First-principles data

compound & symmetry & case & method & remark & result & measured \\
\hline
CsScH2P2O8 & P21/c, No. 14 & - & HSE & doubtful & directionally averaged hole effective mass (harmonic mean) 2.748 m_0 & - \\
Tl$_{2}$MnFCl$_{3}$ & Immm & - & r2SCAN+rVV10 & not the ground state & directionally averaged hole effective mass (harmonic mean) 0.924 m_0; maximum local spin moment 4.336 Bohr magnetons & - \\
C20H18 & C2 & +2.4% biaxial strain in the (001) plane & HLE16 & - & directionally averaged hole effective mass (harmonic mean) 5.135 m_0 & - \\
ScIn3C3 & P63/mmc & - & r²SCAN & - & directionally averaged hole effective mass (harmonic mean) 0.202 m_0 & - \\
AuInGeSe2S2 & C2 & +1.6% uniaxial strain along [100], other dimensions held & r²SCAN & doubtful & directionally averaged hole effective mass (harmonic mean) 1.256 m_0 & - \\
AlGaSrSe4 & P4/nbm & - & r²SCAN & - & directionally averaged hole effective mass (harmonic mean) 0.736 m_0 & - \\
open-framework Si (Si24) & Cmcm & - & MS0 & - & directionally averaged hole effective mass (harmonic mean) 0.340 m_0 & Si (phase not stated): hole mass = 0.56 m_e (4.2 K) \\
C6Cl2N2S4 & P21/c & at 6 GPa & r2SCAN+D4 & doubtful & directionally averaged hole effective mass (harmonic mean) 1.194 m_0 & - \\
zircon-type LuVO4 & I41/amd & +3% biaxial strain in the (001) plane, other dimensions held & r²SCAN & - & directionally averaged hole effective mass (harmonic mean) 4.995 m_0; strain energy 19.14 meV per atom; mean in-plane stress (negative in compression) 8.010 GPa & - \\
delafossite CuInO2 & R-3m & +3% shear strain between [1-100] and [11-20] & r²SCAN & doubtful & directionally averaged hole effective mass (harmonic mean) 2.570 m_0 & - \\
Nb$_{3}$VO$_{8}$F$_{4}$ & Pmm2 & in the TaNb$_{3}$O$_{8}$F$_{4}$ lattice & r²SCAN & doubtful & directionally averaged hole effective mass (harmonic mean) 1.678 m_0 & - \\
ordered K$_{0.25}$Rb$_{0.75}$LiTe & I4mm & (001) biaxial strain, ε$_{∥}$ = -1.5%, ε$_{⊥}$ = 0 & GGA-PBEsol & doubtful & directionally averaged hole effective mass (harmonic mean) 0.721 m_0 & - \\